Formula; System; Theory; Remark; Result
alpha-cristobalite SiO2 (101) surface, single silanol coverage 4.9 /nm²; "reaction O-H* + O-BCl2* → (O)2BCl* + HCl (later ligand exchange; following O-H* + BCl3 → O-BCl2* + HCl; the grafted B is bonded to one O of the surface), 1.63 nm² surface cell"; ωB97M-V//r2SCAN+rVV10 with a CCSD(T) cluster correction; r2SCAN+rVV10 missed its lab check on barriers; "reaction barrier 0.92 eV; backward barrier from the adsorbed products 0.82 eV"
InGaZnO4 in the amorphous phase; "Zn atom (neighbours O at 1.89, 1.93 and 1.99 Å; nearest metal Ga at 2.91 Å; 2.24 Å from the defect) at an O vacancy (charge +1; the missing O was bonded to 2 In, 1 Ga and 1 Zn; nearest metals In at 2.0 Å, Zn at 2.2 Å, Ga at 2.3 Å, In at 2.8 Å and Zn at 3.2 Å)"; HSE06 on r2SCAN geometries; "not checked against measurements; a learned potential made the glass; it may ionize in a larger cell; the isotropic part lacks core polarization; this form is never the stable one in HSE06"; "isotropic value of the ⁶⁷Zn hyperfine A tensor 61.8 MHz; ⁶⁷Zn hyperfine tensor eigenvalue closest to zero 56.0 MHz; intermediate-magnitude principal value of the ⁶⁷Zn hyperfine tensor 58.1 MHz; principal ⁶⁷Zn hyperfine coupling constant of largest magnitude 71.2 MHz"